Computed values

Task: estimate the PET-OMat-S (machine-learned potential) result for the (110) surface of CaNiIn4 (space group Cmcm) (8.5 Å film).
Answer: surface energy γ 0.68 J/m²

Q: What does r2SCAN give for CdZnHg2STe3 (space group Amm2)?
A: The average volume per atom is 31.1 Å3/atom.